MgSc2Ge2 [P4/mbm]
functional: DFT-LDA
density of electronic states g(E) within roughly 0.4 eV on either side of the Fermi level: 0.381 states/eV per atom

Ag2Te3 (001) [Immm], 9.9 Å slab
functional: GGA-PBEsol
remark: doubtful
density of electronic states g(E) within roughly 0.2 eV on either side of the Fermi level: 0.228 states/eV per atom

In2Ga2AlAs5 [I-4m2], (100) surface, 4.1 Å film
functional: HSE06 hybrid DFT
surface formation energy: 0.50 J m⁻²

CsCl-type LiPb
functional: r2SCAN+rVV10
density of electronic states g(E) within roughly 0.4 eV on either side of the Fermi level: 0.304 states/eV per atom

CaIrSn3 (100) [I4mm], 7.1 Å slab
functional: r2SCAN meta-GGA
remark: doubtful: the cells may differ in a second way, such as a distortion that only some of them made, so their differences needn't come from the stated change
extent of the slab's atomic coordinates along the surface normal: 5.391 angstrom

Mo5Se8Te2, neutral selenium vacancy (V(Se)) (site 7 of 8) in a sheet, 30-atom host supercell
functional: r2SCAN+rVV10
E_vac − E_VBM: 5.35 eV

Y2Co12P7 [P-6], sulfur incorporated on the phosphorus sublattice (S(P)) (site 1 of 3), site fraction 1/14
functional: r2SCAN+rVV10
remark: doubtful: the cells may differ in a second way, such as a distortion that only some of them made, so their differences needn't come from the stated change
density of electronic states g(E) within roughly 0.4 eV on either side of the Fermi level: 0.471 states/eV per atom
spin polarisation in the vicinity of the Fermi level: 18.85 %
M_tot per cell: 13.1 μ_B
largest atomic spin magnetic moment: 1.301 μ_B

InAl2P3 [R3], germanium incorporated on the aluminum sublattice (Ge(Al)) (site 1 of 2), site fraction 1/16
functional: MS-B86bl
remark: doubtful: it includes the strain energy of another functional's geometry
energy of substitution: 2.23 eV

Mg2Cd2Se3Te [C2]
functional: MACE-MPA-0 (machine-learned potential)
enthalpy of formation: -0.87 eV/atom

Hg3Zn2Te5 (100) [C2], 10.0 Å slab
functional: r2SCAN+D3(BJ)
surface formation energy: 0.55 J m⁻²

MgMnRhPt (110) [F-43m], 4.3 Å slab
functional: PBEsol+DMFT
calculated band-gap energy: 0.00 eV

MgTaPt2 (110) [P4/mmm], 6.1 Å slab
functional: r2SCAN meta-GGA
surface formation energy: 2.01 J m⁻²